| Crystal | Theory | Remark | Permeation barrier across the sheet, referenced to the landing site [eV] |
|---|---|---|---|
| one Al atom on free-standing pristine monolayer 1T-HfS2 | rev-vdW-DF2 on r2SCAN+rVV10 geometries | not checked against measurements; may not be converged | 3.40 |
| single Na atom on suspended graphene with a hexavacancy (one C6 ring missing) whose 6 rim atoms are each saturated with one H | r2SCAN+rVV10 | not checked against measurements | 1.06 |